Q: What does HSE06 give for Cs<sub>2</sub>InCrI<sub>5</sub>Cl in I4mm, No. 107 (remark: not the ground state)?
A: The largest atomic spin magnetic moment is 3.126 μB.

Task: estimate the PBEsol result for Rb2MnCl6 in Fm-3m.
Answer: largest atomic spin magnetic moment 2.789 μB

Q: What does HISS give for KEuPdO3 in C2/m?
A: The largest atomic spin magnetic moment is 5.950 μB.

Task: estimate the r²SCAN result for the point defect Lu<sub>Hf</sub> in Ba<sub>2</sub>HfO<sub>4</sub> in I4/mmm, No. 139 (1 out of 5).
Answer: largest atomic spin magnetic moment 0.235 μB